Calculated properties

HgZnSeTe (space group P3m1); HSE06; computed band gap E$_{g}$: 0.20 eV